Calculated properties

Compound, Space group, System, Method, Hole mass (harmonic mean over directions) [m_e], Energy relative to the unstrained cell [meV/atom], "Uniaxial stress, positive in tension [GPa]"
Mg₅S₆Zn, No. 12, +1% [100] uniaxial strain, DFT (PBEsol), 0.712, 0.664, 1.310